Calculated properties

Ag diffusing interstitially in baddeleyite-type HfO2 (path: the lowest for long-range travel, charge +1) was studied in HSE06 (remark: a rival form or path lies close; not checked against measurements), where its migration volume (positive if pressure raises the barrier) equals 6.3 Å3, its strain derivative of the migration barrier for biaxial strain in the (001) plane (tensile positive) equals -129 meV/% and its dE_m/dε (uniaxial stress ∥ [100], tensile ε > 0) equals -37 meV/%.

Within LAK on r2SCAN geometries, an In atom (bonded to 5 O at 2.08 to 2.17 Å) in amorphous In-Ga oxide (In:Ga = 1:1) (defect-free, quenched sample 4) (remark: such values missed their lab check, which had only other elements; a learned potential made the glass) is found to have a ¹¹⁵In C_Q of 234 MHz.

a lone copper adatom at an A step on Cu(111) whose edge has magnesium in every second site was studied in PBEsol (remark: the same calculation in r2SCAN+rVV10 missed its lab check on metal adatoms; the adatom is metastable, as it's lower once it enters or rearranges the surface; the added element's arrangement is assumed), where its E_ads at the step foot (vs. free atom, negative = bound) equals -3.705 eV.

the gas-phase dissociative electron attachment e⁻ + GaMe3(SMe2) → GaMe2(SMe2)⁻ (as loosely held pieces) + CH3 was studied in B2GP-PLYP-D3(BJ)//ωB97X-D3(BJ) (remark: not checked against measurements), where its thermochemical threshold at 0 K equals 2.60 eV.